Relaxed structures from a DFT study of Ni on Ga's site at the threading edge (a-type) dislocation in GaN (P63mc)

They can include metastable forms and reference structures, such as a clean host or a free molecule. Learned potentials proposed many of the starting structures, and made any amorphous part.

The defect in the dipole's cell (Ga339N340Ni, net moment 3 μB), relaxed in r2SCAN:
680
Lattice="27.1075 0 -0.0001 1.6682 27.6389 -0.0003 0 0 10.3674" pbc="T T T"
Ga 19.479 0.195 0.001
Ga 22.837 0.231 0
Ga 16.118 0.286 0.001
Ga 26.234 0.377 0
Ga 12.716 0.482 0.001
Ga 2.536 0.551 0
Ga 5.939 0.692 0
Ga 9.312 0.667 0
Ga 7.632 3.456 -0.001
Ga 13.756 17.238 0
Ga 10.707 17.38 0
Ga 18.46 19.755 0.006
Ga 15.447 19.965 0.002
Ga 12.345 20.104 0.001
Ga 9.196 20.175 -0.001
Ga 21.127 22.329 0.044
Ga 24.711 22.527 0.003
Ga 17.566 22.568 0.007
Ga 14.192 22.766 0
Ga 10.892 22.879 -0.001
Ga 19.434 25.135 0.006
Ga 22.843 25.108 0.005
Ga 16.009 25.346 0.003
Ga 26.273 25.279 0.002
Ga 2.57 25.455 0
Ga 12.622 25.533 0.001
Ga 5.942 25.586 -0.001
Ga 9.28 25.617 0
Ga 21.177 19.185 0.129
N 18.025 8.427 1.946
N 21.158 8.38 1.945
N 24.297 8.429 1.944
N 14.93 8.565 1.946
N 27.404 8.571 1.943
N 3.319 8.797 1.934
N 11.914 8.78 1.938
N 6.135 9.195 1.886
N 9.097 9.178 1.889
N 19.626 11.175 1.937
N 22.694 11.171 1.935
N 16.587 11.309 1.939
N 25.74 11.302 1.936
N 1.627 11.535 1.935
N 13.599 11.533 1.939
N 4.561 11.83 1.921
N 10.668 11.82 1.923
N 7.619 11.944 1.917
N 21.16 13.917 1.923
N 18.146 14.036 1.931
N 24.179 14.018 1.924
N 15.178 14.291 1.939
N 27.15 14.28 1.934
N 3.021 14.524 1.933
N 12.203 14.526 1.935
N 6.072 14.661 1.931
N 9.159 14.661 1.932
N 19.678 16.72 1.916
N 22.647 16.695 1.9
N 16.756 17.043 1.939
N 25.57 17.018 1.93
N 1.456 17.244 1.937
N 13.763 17.258 1.941
N 4.514 17.385 1.939
N 7.614 17.435 1.94
N 10.712 17.392 1.941
N 21.173 19.486 1.923
N 18.426 19.781 1.936
N 23.902 19.755 1.922
N 26.892 19.949 1.936
N 15.428 19.978 1.943
N 2.88 20.087 1.943
N 12.337 20.109 1.946
N 6.031 20.166 1.946
N 9.194 20.174 1.947
N 19.479 0.171 1.968
N 22.834 0.203 1.966
N 16.122 0.259 1.968
N 26.231 0.342 1.964
N 2.534 0.516 1.965
N 12.72 0.451 1.968
N 9.314 0.645 1.971
N 5.939 0.669 1.971
N 17.838 2.918 1.962
N 21.152 2.889 1.961
N 24.482 2.946 1.96
N 14.497 3.035 1.964
N 0.748 3.082 1.962
N 11.095 3.235 1.969
N 4.167 3.27 1.967
N 7.633 3.445 1.982
N 19.527 5.625 1.955
N 22.786 5.631 1.955
N 16.263 5.698 1.958
N 26.067 5.714 1.956
N 2.285 5.875 1.96
N 12.961 5.85 1.963
N 5.702 6.148 1.972
N 9.558 6.123 1.974
N 21.126 22.318 2.001
N 17.563 22.542 1.971
N 24.717 22.501 1.966
N 14.188 22.748 1.961
N 28.113 22.696 1.957
N 4.326 22.831 1.956
N 7.612 22.892 1.956
N 10.89 22.864 1.958
N 19.437 25.112 1.977
N 22.84 25.084 1.976
N 26.272 25.245 1.966
N 16.012 25.316 1.968
N 2.57 25.423 1.961
N 12.623 25.508 1.965
N 5.941 25.562 1.962
N 9.28 25.596 1.964
Ga 19.489 2.022 2.592
Ga 16.146 2.109 2.592
Ga 22.826 2.05 2.591
Ga 26.196 2.18 2.592
Ga 12.759 2.297 2.595
Ga 2.493 2.356 2.594
Ga 5.925 2.529 2.598
Ga 9.333 2.506 2.598
Ga 21.157 4.731 2.59
Ga 17.878 4.762 2.59
Ga 24.445 4.786 2.589
Ga 0.66 4.917 2.59
Ga 14.577 4.877 2.591
Ga 4.054 5.109 2.595
Ga 11.202 5.077 2.596
Ga 7.641 5.312 2.634
Ga 16.43 7.537 2.592
Ga 19.577 7.465 2.591
Ga 22.743 7.47 2.59
Ga 25.899 7.551 2.59
Ga 1.901 7.698 2.591
Ga 13.332 7.678 2.593
Ga 4.912 7.91 2.591
Ga 10.32 7.891 2.593
Ga 21.16 10.213 2.589
Ga 18.069 10.262 2.591
Ga 24.255 10.263 2.589
Ga 15.022 10.406 2.591
Ga 27.31 10.41 2.588
Ga 3.197 10.637 2.585
Ga 12.032 10.625 2.587
Ga 6.114 10.984 2.585
Ga 9.115 10.972 2.586
Ga 19.624 12.996 2.587
Ga 22.696 12.993 2.584
Ga 16.592 13.142 2.588
Ga 25.736 13.133 2.585
Ga 1.608 13.378 2.584
Ga 13.616 13.379 2.587
Ga 4.58 13.641 2.587
Ga 10.647 13.635 2.589
Ga 7.616 13.743 2.588
Ga 21.16 15.721 2.575
Ga 24.194 15.834 2.574
Ga 18.131 15.855 2.584
Ga 15.191 16.137 2.588
Ga 27.138 16.122 2.583
Ga 3.023 16.352 2.588
Ga 12.2 16.355 2.59
Ga 6.075 16.48 2.589
Ga 9.153 16.481 2.59
Ga 19.719 18.527 2.571
Ga 22.617 18.495 2.555
Ga 16.858 18.889 2.592
Ga 25.465 18.86 2.581
Ga 1.371 19.078 2.588
Ga 13.843 19.094 2.591
Ga 4.475 19.214 2.588
Ga 10.748 19.222 2.59
Ga 7.614 19.263 2.589
Ga 19.216 21.5 2.578
Ga 23.06 21.454 2.572
Ga 26.488 21.747 2.579
Ga 15.803 21.784 2.583
Ga 2.705 21.909 2.584
Ga 12.503 21.935 2.587
Ga 5.983 21.996 2.587
Ga 9.241 22.005 2.588
Ga 21.135 24.185 2.591
Ga 24.599 24.33 2.589
Ga 17.675 24.377 2.59
Ga 28.018 24.522 2.589
Ga 14.273 24.582 2.59
Ga 4.284 24.664 2.589
Ga 7.615 24.729 2.59
Ga 10.931 24.702 2.59
Ga 22.828 26.945 2.592
Ga 19.455 26.974 2.592
Ga 26.23 27.084 2.591
Ga 16.051 27.161 2.592
Ga 2.532 27.257 2.592
Ga 5.931 27.405 2.592
Ga 9.289 27.445 2.593
Ga 12.65 27.355 2.593
Ga 7.611 8.459 2.716
N 21.157 4.746 4.548
N 17.881 4.776 4.549
N 24.443 4.805 4.547
N 0.654 4.939 4.549
N 16.438 7.533 4.537
N 19.579 7.465 4.538
N 22.741 7.472 4.537
N 25.891 7.55 4.535
N 1.882 7.687 4.53
N 13.35 7.665 4.533
N 4.876 7.883 4.52
N 10.354 7.863 4.523
N 7.609 8.161 4.509
N 18.063 10.25 4.532
N 21.159 10.204 4.531
N 24.259 10.252 4.53
N 15.014 10.387 4.532
N 27.318 10.392 4.529
N 3.206 10.617 4.525
N 12.023 10.603 4.529
N 6.129 10.941 4.503
N 9.1 10.927 4.505
N 19.616 12.98 4.523
N 22.702 12.977 4.521
N 16.575 13.12 4.527
N 25.754 13.111 4.523
N 1.625 13.356 4.527
N 13.6 13.355 4.531
N 4.596 13.618 4.52
N 10.632 13.61 4.523
N 7.616 13.722 4.517
N 21.157 15.695 4.503
N 18.113 15.827 4.517
N 24.216 15.804 4.504
N 15.181 16.114 4.531
N 27.149 16.1 4.525
N 3.034 16.334 4.529
N 12.191 16.336 4.532
N 6.08 16.467 4.529
N 9.149 16.467 4.53
N 22.65 18.435 4.466
N 19.694 18.471 4.488
N 25.456 18.836 4.521
N 16.872 18.867 4.535
N 1.366 19.065 4.536
N 13.85 19.08 4.54
N 4.474 19.209 4.537
N 10.75 19.215 4.539
N 7.614 19.259 4.538
N 2.7 21.922 4.548
N 5.983 22.007 4.547
N 9.244 22.015 4.548
N 19.489 2.043 4.556
N 16.145 2.133 4.557
N 22.827 2.075 4.554
N 26.197 2.212 4.553
N 12.756 2.327 4.56
N 2.494 2.389 4.558
N 9.33 2.53 4.569
N 5.926 2.553 4.568
N 14.582 4.894 4.551
N 4.049 5.134 4.558
N 11.206 5.101 4.56
N 7.637 5.324 4.593
N 19.212 21.524 4.566
N 23.057 21.486 4.559
N 15.81 21.793 4.555
N 26.479 21.759 4.552
N 12.508 21.943 4.551
N 21.133 24.194 4.575
N 17.673 24.408 4.562
N 24.598 24.363 4.559
N 14.272 24.607 4.557
N 28.018 24.552 4.554
N 4.285 24.69 4.553
N 7.617 24.749 4.553
N 10.931 24.722 4.554
N 19.453 26.996 4.563
N 22.828 26.968 4.562
N 26.232 27.118 4.556
N 16.047 27.192 4.56
N 2.535 27.292 4.555
N 5.933 27.434 4.558
N 12.646 27.383 4.56
N 9.289 27.468 4.56
Ga 19.479 0.195 5.184
Ga 22.837 0.23 5.184
Ga 16.118 0.286 5.185
Ga 26.234 0.377 5.184
Ga 12.716 0.482 5.184
Ga 2.536 0.55 5.184
Ga 5.939 0.692 5.184
Ga 9.312 0.667 5.184
Ga 17.838 2.939 5.182
Ga 21.153 2.909 5.182
Ga 24.483 2.971 5.181
Ga 0.748 3.113 5.181
Ga 14.496 3.06 5.181
Ga 4.167 3.304 5.181
Ga 11.093 3.267 5.181
Ga 7.632 3.456 5.183
Ga 19.529 5.634 5.179
Ga 22.786 5.642 5.178
Ga 16.268 5.706 5.178
Ga 26.063 5.727 5.176
Ga 2.279 5.887 5.171
Ga 12.968 5.859 5.173
Ga 9.555 6.147 5.17
Ga 5.703 6.177 5.169
Ga 18.026 8.42 5.181
Ga 21.159 8.376 5.18
Ga 24.297 8.423 5.179
Ga 14.934 8.55 5.182
Ga 27.4 8.558 5.179
Ga 3.31 8.775 5.178
Ga 11.922 8.757 5.18
Ga 6.165 9.138 5.157
Ga 9.064 9.12 5.159
Ga 19.622 11.161 5.181
Ga 22.699 11.159 5.179
Ga 16.577 11.29 5.181
Ga 25.751 11.285 5.179
Ga 1.637 11.513 5.176
Ga 13.588 11.509 5.179
Ga 4.581 11.802 5.173
Ga 10.648 11.791 5.175
Ga 7.618 11.919 5.172
Ga 21.161 13.897 5.177
Ga 18.132 14.011 5.181
Ga 24.195 13.996 5.177
Ga 15.162 14.267 5.179
Ga 27.166 14.257 5.175
Ga 3.038 14.503 5.178
Ga 12.186 14.503 5.18
Ga 6.079 14.646 5.178
Ga 9.152 14.645 5.179
Ga 19.668 16.673 5.179
Ga 22.664 16.65 5.171
Ga 16.749 17.021 5.181
Ga 25.577 16.996 5.172
Ga 1.463 17.226 5.181
Ga 13.756 17.238 5.184
Ga 4.518 17.375 5.182
Ga 7.614 17.427 5.182
Ga 10.707 17.38 5.184
Ga 23.864 19.724 5.175
Ga 18.469 19.754 5.188
Ga 26.867 19.936 5.186
Ga 15.449 19.965 5.186
Ga 2.87 20.085 5.183
Ga 12.346 20.104 5.185
Ga 6.028 20.168 5.183
Ga 9.196 20.175 5.184
Ga 21.121 22.326 5.222
Ga 24.709 22.524 5.189
Ga 17.566 22.566 5.187
Ga 28.105 22.717 5.182
Ga 4.323 22.849 5.182
Ga 14.193 22.765 5.183
Ga 7.612 22.907 5.182
Ga 10.892 22.879 5.183
Ga 19.434 25.135 5.19
Ga 22.842 25.107 5.189
Ga 16.009 25.346 5.186
Ga 26.272 25.277 5.186
Ga 2.57 25.454 5.184
Ga 12.622 25.533 5.184
Ga 5.942 25.586 5.183
Ga 9.28 25.617 5.184
Ga 21.191 19.191 5.296
N 26.231 0.341 7.147
N 2.534 0.516 7.148
N 17.838 2.918 7.146
N 21.152 2.889 7.144
N 24.482 2.946 7.144
N 14.497 3.034 7.148
N 0.748 3.082 7.145
N 19.527 5.625 7.139
N 22.786 5.631 7.138
N 16.263 5.698 7.142
N 26.067 5.714 7.14
N 2.285 5.875 7.144
N 12.961 5.85 7.146
N 18.025 8.427 7.13
N 21.158 8.38 7.129
N 24.297 8.429 7.128
N 14.93 8.565 7.129
N 27.403 8.571 7.127
N 3.319 8.797 7.118
N 11.914 8.78 7.122
N 6.135 9.195 7.07
N 9.097 9.178 7.073
N 19.626 11.175 7.12
N 22.694 11.172 7.119
N 16.588 11.31 7.123
N 25.74 11.303 7.12
N 1.627 11.535 7.119
N 13.599 11.533 7.122
N 4.561 11.83 7.104
N 10.668 11.821 7.107
N 7.619 11.944 7.101
N 21.159 13.917 7.107
N 18.148 14.038 7.115
N 24.179 14.02 7.11
N 15.179 14.292 7.123
N 27.15 14.279 7.118
N 3.021 14.525 7.116
N 12.204 14.526 7.119
N 6.072 14.661 7.115
N 9.159 14.661 7.116
N 19.683 16.723 7.098
N 22.642 16.686 7.083
N 16.76 17.044 7.122
N 25.568 17.014 7.111
N 1.454 17.243 7.121
N 13.766 17.258 7.125
N 4.513 17.385 7.123
N 7.614 17.435 7.124
N 10.713 17.392 7.125
N 21.219 19.487 7.105
N 18.466 19.773 7.121
N 23.879 19.769 7.102
N 26.866 19.938 7.125
N 15.443 19.975 7.127
N 2.871 20.084 7.128
N 12.343 20.108 7.131
N 6.028 20.165 7.13
N 9.195 20.174 7.131
N 14.189 22.747 7.144
N 28.109 22.691 7.141
N 4.324 22.83 7.139
N 7.612 22.891 7.14
N 10.89 22.864 7.141
N 26.271 25.243 7.149
N 2.568 25.421 7.145
N 12.624 25.508 7.149
N 5.94 25.561 7.146
N 9.28 25.595 7.148
N 19.479 0.17 7.151
N 22.833 0.201 7.15
N 16.122 0.258 7.152
N 12.721 0.451 7.152
N 9.314 0.644 7.155
N 5.939 0.669 7.154
N 11.095 3.235 7.153
N 4.166 3.27 7.151
N 7.633 3.445 7.166
N 5.702 6.148 7.156
N 9.558 6.123 7.158
N 21.118 22.306 7.184
N 17.562 22.54 7.152
N 24.711 22.497 7.151
N 19.437 25.109 7.16
N 22.838 25.081 7.16
N 16.012 25.315 7.152
Ni 22.618 18.474 7.737
Ga 19.489 2.022 7.775
Ga 22.825 2.049 7.775
Ga 16.147 2.109 7.776
Ga 26.196 2.179 7.776
Ga 12.759 2.297 7.778
Ga 2.493 2.356 7.778
Ga 5.924 2.529 7.781
Ga 9.333 2.506 7.782
Ga 21.157 4.731 7.774
Ga 17.878 4.761 7.774
Ga 24.445 4.786 7.773
Ga 0.66 4.917 7.774
Ga 14.577 4.877 7.774
Ga 4.054 5.108 7.778
Ga 11.202 5.077 7.779
Ga 7.641 5.312 7.818
Ga 16.43 7.537 7.776
Ga 19.577 7.465 7.775
Ga 22.743 7.47 7.774
Ga 25.899 7.551 7.774
Ga 1.901 7.698 7.775
Ga 13.332 7.678 7.777
Ga 4.912 7.91 7.775
Ga 10.32 7.891 7.777
Ga 21.16 10.213 7.773
Ga 18.069 10.262 7.775
Ga 24.255 10.263 7.772
Ga 15.022 10.407 7.775
Ga 27.31 10.411 7.772
Ga 3.197 10.637 7.769
Ga 12.032 10.625 7.771
Ga 6.114 10.984 7.769
Ga 9.115 10.972 7.77
Ga 19.624 12.996 7.771
Ga 22.696 12.994 7.767
Ga 16.592 13.144 7.772
Ga 25.736 13.135 7.769
Ga 1.608 13.378 7.768
Ga 13.617 13.38 7.771
Ga 4.58 13.641 7.771
Ga 10.647 13.635 7.772
Ga 7.616 13.744 7.771
Ga 21.159 15.722 7.763
Ga 24.189 15.842 7.762
Ga 18.135 15.857 7.768
Ga 15.193 16.138 7.772
Ga 27.136 16.122 7.767
Ga 3.022 16.352 7.771
Ga 12.202 16.356 7.774
Ga 6.075 16.48 7.773
Ga 9.153 16.481 7.773
Ga 19.76 18.517 7.771
Ga 25.425 18.846 7.771
Ga 16.879 18.888 7.773
Ga 1.358 19.076 7.771
Ga 13.852 19.094 7.774
Ga 4.47 19.214 7.772
Ga 10.751 19.222 7.773
Ga 7.613 19.263 7.772
Ga 23.044 21.444 7.766
Ga 19.206 21.509 7.769
Ga 26.481 21.742 7.763
Ga 15.802 21.784 7.768
Ga 2.702 21.908 7.768
Ga 12.503 21.935 7.771
Ga 5.983 21.996 7.771
Ga 9.241 22.005 7.772
Ga 21.134 24.18 7.775
Ga 24.597 24.327 7.773
Ga 17.674 24.377 7.774
Ga 28.017 24.519 7.772
Ga 14.272 24.582 7.774
Ga 4.283 24.663 7.773
Ga 7.615 24.728 7.774
Ga 10.931 24.701 7.774
Ga 22.827 26.944 7.775
Ga 19.455 26.973 7.776
Ga 26.23 27.083 7.775
Ga 16.051 27.16 7.776
Ga 2.532 27.256 7.775
Ga 5.93 27.405 7.776
Ga 9.289 27.444 7.776
Ga 12.65 27.355 7.776
Ga 7.611 8.459 7.9
N 19.489 2.043 9.74
N 16.145 2.133 9.74
N 22.827 2.075 9.738
N 26.197 2.212 9.737
N 12.756 2.327 9.743
N 2.494 2.389 9.741
N 21.157 4.746 9.731
N 17.881 4.776 9.733
N 24.443 4.805 9.731
N 0.654 4.94 9.732
N 14.582 4.894 9.735
N 4.049 5.134 9.742
N 11.206 5.101 9.744
N 16.438 7.533 9.721
N 19.579 7.465 9.722
N 22.741 7.472 9.721
N 25.891 7.55 9.718
N 1.882 7.687 9.714
N 13.35 7.665 9.717
N 4.876 7.884 9.704
N 10.354 7.863 9.707
N 7.609 8.161 9.692
N 18.063 10.249 9.716
N 21.159 10.204 9.714
N 24.259 10.252 9.713
N 15.014 10.386 9.716
N 27.318 10.392 9.713
N 3.206 10.617 9.709
N 12.022 10.603 9.712
N 6.129 10.941 9.687
N 9.1 10.927 9.689
N 19.615 12.98 9.707
N 22.702 12.977 9.704
N 16.574 13.12 9.711
N 25.753 13.112 9.706
N 1.625 13.356 9.711
N 13.6 13.355 9.714
N 4.596 13.618 9.704
N 10.631 13.61 9.706
N 7.615 13.722 9.701
N 21.154 15.695 9.69
N 18.111 15.826 9.7
N 24.212 15.807 9.691
N 15.181 16.114 9.715
N 27.147 16.101 9.71
N 3.033 16.334 9.713
N 12.19 16.336 9.715
N 6.08 16.467 9.712
N 9.149 16.467 9.713
N 19.685 18.469 9.675
N 22.638 18.451 9.652
N 25.454 18.838 9.708
N 16.868 18.867 9.714
N 1.367 19.065 9.718
N 13.848 19.079 9.722
N 4.474 19.209 9.72
N 10.75 19.215 9.722
N 7.614 19.259 9.721
N 23.06 21.494 9.75
N 15.809 21.794 9.74
N 26.48 21.761 9.736
N 2.7 21.922 9.732
N 12.508 21.943 9.734
N 5.983 22.007 9.731
N 9.243 22.015 9.732
N 17.673 24.408 9.745
N 24.599 24.366 9.743
N 14.272 24.607 9.74
N 28.018 24.553 9.737
N 4.286 24.69 9.736
N 7.617 24.749 9.737
N 10.931 24.722 9.738
N 19.453 26.996 9.747
N 22.828 26.968 9.746
N 26.233 27.119 9.74
N 16.047 27.192 9.743
N 2.535 27.292 9.739
N 5.934 27.434 9.742
N 12.646 27.383 9.744
N 9.289 27.468 9.743
N 9.33 2.53 9.752
N 5.926 2.553 9.751
N 7.637 5.324 9.777
N 19.209 21.525 9.754
N 21.134 24.194 9.757
Ga 6.165 9.139 10.341
Ga 9.064 9.12 10.343
Ga 22.659 16.662 10.344
Ga 17.838 2.939 10.365
Ga 21.153 2.91 10.365
Ga 24.483 2.972 10.364
Ga 0.748 3.113 10.364
Ga 14.496 3.06 10.365
Ga 4.167 3.305 10.364
Ga 11.093 3.267 10.365
Ga 19.529 5.634 10.363
Ga 22.786 5.642 10.362
Ga 16.268 5.706 10.362
Ga 26.063 5.727 10.36
Ga 2.279 5.888 10.355
Ga 12.968 5.859 10.357
Ga 9.555 6.147 10.354
Ga 5.703 6.177 10.353
Ga 18.026 8.42 10.365
Ga 21.159 8.376 10.364
Ga 24.297 8.423 10.363
Ga 14.934 8.55 10.365
Ga 27.4 8.559 10.363
Ga 3.31 8.775 10.361
Ga 11.921 8.757 10.364
Ga 19.622 11.161 10.365
Ga 22.699 11.159 10.363
Ga 16.577 11.29 10.365
Ga 25.751 11.286 10.362
Ga 1.637 11.513 10.36
Ga 13.588 11.509 10.362
Ga 4.581 11.802 10.357
Ga 10.648 11.791 10.358
Ga 7.618 11.919 10.356
Ga 21.16 13.897 10.361
Ga 18.131 14.01 10.364
Ga 24.193 13.997 10.359
Ga 15.162 14.267 10.363
Ga 27.166 14.258 10.359
Ga 3.038 14.503 10.362
Ga 12.186 14.503 10.364
Ga 6.079 14.646 10.362
Ga 9.151 14.645 10.363
Ga 19.665 16.672 10.365
Ga 16.748 17.021 10.364
Ga 25.575 16.999 10.358
Ga 1.462 17.226 10.364
Ga 4.518 17.375 10.365
Ga 7.614 17.427 10.366
Ga 23.858 19.726 10.357
Ga 26.868 19.938 10.364
Ga 2.87 20.085 10.366
Ga 6.028 20.168 10.366
Ga 28.106 22.718 10.365
Ga 4.323 22.85 10.365
Ga 7.612 22.907 10.366
